1. Ga₂AlInAs₃Sb (Cm, monoclinic), (100) in-plane biaxial strain of +1%: DFT-r2SCAN strain energy E$_{s}$ 2.267 meV atom⁻¹, mean in-plane normal stress in the tension-positive convention 1.395 GPa
2. Al$_{3}$GaIn$_{4}$P$_{8}$ (#115): DFT-r2SCAN calculated energy band gap 1.9 eV
3. Hf5Cr (Cmmm): DFT-PBEsol lowest zone-centre optic mode frequency (negative when imaginary) -101.7 1/cm
4. Ga2BAs3 (I-4m2), +1.5% biaxial strain in the (001) plane: PBEsol+D3(BJ) calculated E$_{g}$ (direct) 0.506 eV